DFT (r2SCAN) run on orthorhombic ordered InTe0.5S0.5 (#46), under 4 GPa pressure finished: largest Te–ligand distance in the first coordination shell = 2.794 Å, (V − V_0)/V_0 = -11.69 %
PBE+D3(BJ) run on 1T'-MoTe2, biaxially strained by +3% in the (001) plane finished: largest Te–ligand distance in the first coordination shell = 2.847 Å, (001) out-of-plane strain = -2.587 %
rev-vdW-DF2 run on W2Ti2SeSTe6 (Pm), +1.5% biaxial strain in the (001) plane finished: largest Te–ligand distance in the first coordination shell = 2.814 Å, (001) out-of-plane strain = -1.042 %
DFT (r2SCAN) run on monoclinic ordered GeS0.375Se0.25Te0.375 (#12), under 4.5 GPa pressure finished: largest Te–ligand distance in the first coordination shell = 2.895 Å, (V − V_0)/V_0 = -9.992 %
rev-vdW-DF2 run on V2WMoTe8 (Pmm2), -0.75% biaxial strain in the (010) plane finished: largest Te–ligand distance in the first coordination shell = 2.744 Å, (010) out-of-plane strain = 0.482 %
rev-vdW-DF2 run on orthorhombic VMo3S2Te6 (#25), biaxially strained by +3% in the (010) plane finished: largest Te–ligand distance in the first coordination shell = 2.803 Å, (010) out-of-plane strain = -2.459 %
rVV10 run on monoclinic ordered MoSe0.75Te1.25 (#6), +2% uniaxial deformation along [010] finished: largest Te–ligand distance in the first coordination shell = 2.839 Å, strain averaged over the two transverse directions = -0.822 %
PBE+D3(BJ) run on monoclinic ordered MoTe0.5S1.5 (#8), +3% uniaxial deformation along [001] finished: largest Te–ligand distance in the first coordination shell = 2.724 Å, strain averaged over the two transverse directions = -0.552 %
PBE+D3(BJ) run on monoclinic ordered WS1.75Te0.25 (#8), +0.8% uniaxial deformation along [100] finished: largest Te–ligand distance in the first coordination shell = 2.714 Å, strain averaged over the two transverse directions = -0.167 %
DFT (PBE) run on orthorhombic ordered In0.5Ga0.5Te (#23), biaxially strained by +0.8% in the (001) plane finished: largest Te–ligand distance in the first coordination shell = 2.855 Å, (001) out-of-plane strain = -0.689 %
DFT (PBEsol) run on monoclinic ZnHg2Te3 (#5), biaxially strained by -1% in the (100) plane finished: largest Te–ligand distance in the first coordination shell = 3.057 Å, (100) out-of-plane strain = 0.856 %
PBE+D3(BJ) run on monoclinic BiSbSe2Te (#12), -3% uniaxial deformation along [001] finished: largest Te–ligand distance in the first coordination shell = 3.186 Å, strain averaged over the two transverse directions = 1.069 %
PBE+D3(BJ) run on monoclinic HfSeTe (#12), -0.5% uniaxial deformation along [010] finished: largest Te–ligand distance in the first coordination shell = 2.885 Å, strain averaged over the two transverse directions = 0.084 %
DFT (PBEsol) run on Ge3Sb2Se3Te3 (C2/m), +0.8% biaxial strain in the (001) plane finished: largest Te–ligand distance in the first coordination shell = 3.029 Å, (001) out-of-plane strain = -0.553 %
DFT (PBE) run on Te2SO9 (Cmmm), at 16 GPa finished: largest Te–ligand distance in the first coordination shell = 1.906 Å, (V − V_0)/V_0 = -11.12 %
DFT (PBE) run on CdIn2Se2Te2 (C2), +3% uniaxial strain along [100] finished: largest Te–ligand distance in the first coordination shell = 2.859 Å, strain averaged over the two transverse directions = -0.753 %